TiN(111), with a full layer of NH in the places of the next N, reaction N-H* + Ti(OiPr)4 → N-Ti(OiPr)3* + iPrOH (first ligand exchange), 0.93 nm² cell by r2SCAN+rVV10 (remark: crowded by its periodic images) => TS distance between the H and O atoms that become bonded 1.15 Å, TS distance between the Ti and N atoms that become bonded 2.02 Å, TS bond length of the N–H bond that is cleaved 1.34 Å, TS bond length of the Ti–O bond that is cleaved 2.14 Å, lower bound on the magnitude of the imaginary frequency at the transition state 349 cm⁻¹
β-Si₃N₄(0001) surface with 6.0 NH₂/nm² and 6.0 NH/nm², reaction N-H* + SiMe2(OMe)2 → N-SiMe2(OMe)* + MeOH (first ligand exchange), cell area 1.50 nm² by r2SCAN+rVV10 => saddle-point distance R(H···O) of the bond formed in the reaction 1.34 Å, saddle-point distance R(Si···N) of the bond formed in the reaction 1.82 Å, TS bond length of the scissile N-H bond 1.17 Å, TS bond length of the scissile Si-O bond 2.25 Å, transition-state ν_imag (lower bound) 585 cm⁻¹